First-principles data

harmonic transition-state theory on optB88-vdW//rev-vdW-DF2 gives the reaction AlH3Cl* + Cu* → AlH2Cl* + CuH* on Al-terminated θ-CuAl2(001) (remark: the same calculation in rev-vdW-DF2 missed its lab check on barriers; the surface itself rearranges; the saddle has no imaginary mode on a rigid slab) a log10 of the forward rate constant in s⁻¹ (200 °C, per site at unit coverages) of 10.1, a log10 of the forward rate constant in s⁻¹ (300 °C, per site at unit coverages) of 10.6 and a log10 of the forward rate constant in s⁻¹ (400 °C, per site at unit coverages) of 10.9.
r2SCAN+rVV10//rev-vdW-DF2 predicts that the (110) facet of CsCl-type RuSi, Ru/Si-terminated, with adsorbed CN (A = 0.97 nm²) (remark: not checked against measurements; lies above a mixture of thinner and denser layers in rev-vdW-DF2) has a mean formation energy per adsorbate (5.1 per nm², against CH4(g), NH3(g) and H2(g)) of 3.14 eV.
ωB97M-V/C-PCM//B3LYP-D4 predicts that the aqueous cleavage of the Si-Cl bond of SiH(SiH3)2-Cl (a cluster model of silicon after a halogen's etch) by F⁻ (3 further explicit waters, etchant at 1 mol/L, associative path) (remark: this method missed its lab check; no saddle was found, so a constrained structure stands in for it; in ωB97M-V/SMD it lies below a neighboring minimum, so is no barrier from that side) has a Gibbs energy of the first transition state relative to the separated reactants (Si-F forms, 25 °C) of 35.9 kJ/mol.
r2SCAN on HSE06 geometries predicts that a B atom occupying a Hf lattice site in monoclinic HfO2 [P21/c] (charge +1, spin 1, about C1 symmetry, nucleus: O with 3 Hf at 2.08 to 2.18 Å and 1 O at 2.19 Å, 4.69 Å from the atom with the most spin) (remark: a lower, rearranged state exists) has a quadrupole coupling eQVzz/h of ¹⁷O of -5.40 MHz and a net spin on the atom (in its Voronoi cell) of 0.314 electrons.
PBEsol on r2SCAN+rVV10 geometries predicts that an unsupported 6-cation-layer (001) slab cleaved from ferroelectric o-HfO2 (Pca21) (1 Ce_Hf per 1×2 surface cell (52 Å²) in cation layer 1 from the P+ surface, 2 × (OH⁻ on P+, H⁺ on P−) adsorbed per cell, polar axis ∥ [001]) (remark: not checked against measurements) has a solution energy (taking up fluorite CeO2 and giving off monoclinic HfO2) of -0.294 eV per Ce.
ωB97X-D3(BJ) predicts that an intermediate of the gas-phase oxidative addition IrCp(CO) + SiH2Cl2 → IrH(SiHCl2)Cp(CO) (triplet, with both the old and the new bonds, off the path) has an entropy at 298 K and 1 bar relative to the separated reactants of -166.9 J/(mol K), a Ir-Cl distance (additional bond between the two reactants) of 3.05 Å, a Ir-Cl Mayer bond order (additional bond between the two reactants) of 0.16, a total Hirshfeld charge on the first reactant's atoms of 0.21 e and a net spin population on the first reactant's atoms of 1.47.
rev-vdW-DF2 gives the surface reaction CH3C(CH)C(CH2)CH3_ads → CH3C(CH)C(CH)CH3_ads + H_ads on single-crystal Ru(10-11) a C-H distance in the transition state (breaking bond) of 1.56 Å, a magnitude of the transition state's imaginary frequency (rigid slab) of 826 cm-1, a net Bader charge on the adsorbate in the transition state of -0.68 e and a zero-point correction to the forward barrier of -0.09 eV.
GGA-PBEsol predicts that the perovskite modification of LaScO3 (single-domain P21/m film, (001) orientation, biaxial strain of -1%, a ≤ b in pseudocubic notation, fixed cell at 0 K) (remark: not checked against measurements) has a mean static permittivity of 30.4, a static permittivity normal to the film of 32.5, a static permittivity along a of 28.3, a static permittivity along b of 30.5 and a static permittivity along c of 32.5.
r2SCAN with semicore states predicts that a Zn atom (bonded to 4 O at 1.89 to 2.04 Å) in low-density a-InGaZnO4 model with ρ = 5.53 g·cm⁻³ (defect-free, melt-quenched sample 6) (remark: such values missed their lab check; a learned potential made the glass) has a quadrupole coupling C_Q of ⁶⁷Zn of -29.6 MHz.
ωB97M-V//ωB97X-D3(BJ) gives gaseous CuCl(CO) (name: carbonylchlorocopper) a change in the cation's energy on relaxing from the neutral's geometry of -0.09 eV and a change in the anion's energy on relaxing from the neutral's geometry of -0.19 eV.
B2GP-PLYP-D3(BJ)//ωB97X-D3(BJ) gives the gas-phase dissociative ionization e⁻ + Si(OMe)(OEt) → Si(OMe)⁺ + OEt + 2 e⁻ (remark: not checked against measurements; a structure keeps a stray imaginary mode) a thermochemical threshold energy at 0 K of 10.90 eV.
GGA-PBEsol gives an Al interstitial in 4H-SiC (in the lowest-energy configuration along its migration path) (remark: not checked against measurements) a relaxation volume (charge +3, Fermi level at the valence band top) of 11.8 Å³ and a relaxation volume (charge +3, Fermi level at the conduction band bottom) of 12.3 Å³.